hydroxylated α-Al2O3(0001) with 15.3 bridging OH/nm², reaction O-HfCl3* + H2O → O-HfCl2(OH)* + HCl (co-reactant's ligand exchange; following O-H* + HfCl4 → O-HfCl3* + HCl; the grafted Hf is bonded to one O and two OH of the surface), periodic surface cell, 1.37 nm² | transition-state theory on ωB97M-V//r2SCAN+rVV10 (remark: r2SCAN+rVV10 missed its lab check on barriers; the products lie above the transition state) | log10 of the rate of crossing the barrier in s⁻¹ (from the gas at 1 Torr, per free site, 100 °C): 4.0 | log10 of the rate of crossing the barrier in s⁻¹ (from the gas at 1 Torr, per free site, 200 °C): 3.8 | log10 of the rate of crossing the barrier in s⁻¹ (from the gas at 1 Torr, per free site, 300 °C): 3.7 | log10 of the rate of crossing the barrier in s⁻¹ (from the gas at 1 Torr, per free site, 400 °C): 3.7 | log10 of the rate constant of crossing the barrier in s⁻¹ (from the adsorbed state, 100 °C): 5.3 | log10 of the rate constant of crossing the barrier in s⁻¹ (from the adsorbed state, 200 °C): 7.0